r²SCAN predicts that the complex formed by nitrogen at the oxygen position and strontium at the lanthanum position (N$_{O}$–Sr$_{La}$) in rhombohedral LaAlO$_{3}$ in R-3c, no. 167 (charge +2, C1 symmetry, local vibrational mode: the highest of 3 found about its light atoms) (remark: its lab check passed, but had no case like this) has a Δω$_{harm}$ (¹⁴N → ¹⁵N at the defect N) of -10.6 cm^-1.
r²SCAN gives P on Si's site next to interstitial H in 3C-SiC in F-43m (3C polytype, charge 0, C3v symmetry, local vibrational mode: the 4th highest of 4 found about its light atoms, mostly of atoms other than the defect's H and P, in a phonon gap) (remark: its lab check passed, but had no case like this; the defect has a further local mode, which wasn't calculated) a ¹²C→¹³C isotope shift of the harmonic frequency for one C atom 1.90 Å from the defect's P of -16.1 cm^-1.
r²SCAN gives Si on Ga's site next to interstitial N in wurtzite GaN in P63mc (charge +1, Cs symmetry, local vibrational mode: the 2nd highest of 11, shared by the defect's N and Si) a Δω$_{harm}$ (¹⁴N → ¹⁵N at the defect N) of -18.4 cm^-1, a change in harmonic wavenumber when the defect's silicon-28 atom is replaced by silicon-30 of -7.4 cm^-1 and a Δω$_{harm}$ (¹⁴N → ¹⁵N, one N at 1.35 Å from the defect N) of -2.4 cm^-1.
r²SCAN predicts that the complex formed by oxygen at the phosphorus position and silicon at the indium position (O$_{P}$–Si$_{In}$) in ZB InP (charge +2, Cs symmetry, local vibrational mode: the 3rd highest of 7 found about its light atoms) (remark: the defect has a further local mode, which wasn't calculated) has a harmonic ¹⁶O → ¹⁸O isotope shift for the defect O atom of -2.7 cm^-1 and a change in harmonic wavenumber when the defect's silicon-28 atom is replaced by silicon-30 of -6.5 cm^-1.
r²SCAN gives the complex formed by a substitutional boron impurity and a substitutional phosphorus impurity (B$_{Ge}$–P$_{Ge}$) in diamond-cubic Ge in Fd-3m, no. 227 (at the measured lattice, charge 0, C3v symmetry, local vibrational mode: the highest of 4, 2-fold degenerate) a Δω$_{harm}$ (¹¹B→¹⁰B at defect B) of 23.3 cm^-1.
r²SCAN gives the complex formed by germanium at the zirconium position and a native oxygen interstitial (Ge$_{Zr}$–O$_{i}$) in monoclinic ZrO$_{2}$ in P2$_{1}$/c, no. 14 (charge +2, at a 3-fold site of O, C1 symmetry, local vibrational mode: the highest of 2, mainly a stretch of O-O) (remark: its lab check passed, but had no case like this) a harmonic isotopic frequency shift on replacing ¹⁶O with ¹⁸O at both O sites of the defect of -23.1 cm^-1 and a harmonic mode shift Δν upon ¹⁸O labeling of one ¹⁶O site 1.47 Å away from the defect O of -25.6 cm^-1.
r²SCAN gives the complex formed by carbon at the oxygen position and an oxygen-site vacancy (C$_{O}$–V$_{O}$) in sapphire (Al$_{2}$O$_{3}$) (charge -1, C1 symmetry, local vibrational mode: the 2nd highest of 2) (remark: its lab check passed, but had no case like this; may lie within the host's longitudinal optical band) a harmonic vibrational frequency shift on substituting ¹³C for the defect's ¹²C of -23.2 cm^-1.
r²SCAN predicts that the complex formed by boron at the aluminum position and carbon at the nitrogen position (B$_{Al}$–C$_{N}$) in 2H-AlN (charge +2, Cs symmetry, local vibrational mode: the 2nd highest of 2) has a Δω$_{harm}$ (¹¹B→¹⁰B at defect B) of 27.3 cm^-1.
r²SCAN predicts that the complex formed by lithium at the zinc position and lithium in an interstitial position (Li$_{Zn}$–Li$_{i}$) in B4 ZnO (charge 0, Cs symmetry, local vibrational mode: the 2nd highest of 8, shared by the defect's Li and Li) (remark: its lab check passed, but had no case like this; the structure may be metastable in r2SCAN) has a Δω (⁷Li → ⁶Li), harmonic, at both of the defect's Li of 31.4 cm^-1.
r²SCAN predicts that interstitial O in cubic Y2O3 in Ia-3 (charge +2, C1 symmetry, local vibrational mode: the highest of 2) (remark: its lab check passed, but had no case like this) has a harmonic ¹⁶O → ¹⁸O isotope shift for the defect O atom of -26.4 cm^-1.
r²SCAN gives the complex formed by nitrogen at the arsenic position and a gallium-site vacancy (N$_{As}$–V$_{Ga}$) in zinc-blende GaAs in F-43m, no. 216 (charge -1, C3v symmetry, local vibrational mode: the highest of 2, 2-fold degenerate) (remark: the ground state's spin is unsure; the cell may be too small) a Δω$_{harm}$ (¹⁴N → ¹⁵N at the defect N) of -19.0 cm^-1.
r²SCAN predicts that N on P's site next to Zn on Ga's site in zinc-blende GaP in F-43m (charge -1, C3v symmetry, local vibrational mode: the 2nd highest of 2) has a Δω$_{harm}$ (¹⁴N → ¹⁵N at the defect N) of -12.3 cm^-1.
r²SCAN predicts that the complex formed by magnesium at the hafnium position and sulfur at the oxygen position (Mg$_{Hf}$–S$_{O}$) in monoclinic HfO$_{2}$ (charge +2, at a 3-fold site of O, C1 symmetry, local vibrational mode: the highest of 2, mainly a stretch of O-S) (remark: its lab check passed, but had no case like this) has an isotopic shift of the harmonic frequency on replacing the defect's ³²S with ³⁴S of -7.3 cm^-1 and a ¹⁶O → ¹⁸O isotope shift of the harmonic frequency for an O atom 1.57 Å from the defect S atom of -35.4 cm^-1.
r²SCAN gives the complex formed by a substitutional beryllium impurity and hydrogen in an interstitial position (Be$_{C}$–H$_{i}$) in C in Fd-3m, no. 227 (charge 0, Cs symmetry, local vibrational mode: the 2nd highest of 3) (remark: may depend on the cell's size and k-points) a deuterium isotopic shift Δν in the harmonic approximation (D substituted for the defect H) of -513.7 cm^-1, a harmonic H/D frequency ratio with the defect's H replaced by D of 1.308 and a ¹²C→¹³C isotope shift of the harmonic frequency for one C atom 1.10 Å from the defect's H of -6.9 cm^-1.
r²SCAN predicts that the complex formed by chlorine at the selenium position and oxygen at the selenium position (Cl$_{Se}$–O$_{Se}$) in 2H-WSe$_{2}$ in P6$_{3}$/mmc, no. 194 (2H polytype, at the measured lattice, charge 0, Cs symmetry, local vibrational mode: the highest of 4, mainly a stretch of W-O) has a harmonic ¹⁶O → ¹⁸O isotope shift for the defect O atom of -27.8 cm^-1.
r²SCAN predicts that the complex formed by boron at the germanium position and a silicon-site vacancy (B$_{Ge}$–V$_{Si}$) in zinc-blende Si$_{0.5}$Ge$_{0.5}$ (an ordered alloy, charge 0, C3v symmetry, local vibrational mode: the highest of 3, 2-fold degenerate) (remark: a nearby empty level may soften the modes too much; may depend on the cell's size and k-points) has a Δω$_{harm}$ (¹¹B→¹⁰B at defect B) of 26.5 cm^-1.
r²SCAN gives the complex formed by carbon at the oxygen position and gallium at the indium position (C$_{O}$–Ga$_{In}$) in cubic In$_{2}$O$_{3}$ (charge +4, C1 symmetry, local vibrational mode: the 3rd highest of 3 found about its light atoms, mainly a stretch of Ga-C) (remark: its lab check passed, but had no case like this; the defect has a further local mode, which wasn't calculated) a harmonic vibrational frequency shift on substituting ¹³C for the defect's ¹²C of -9.6 cm^-1.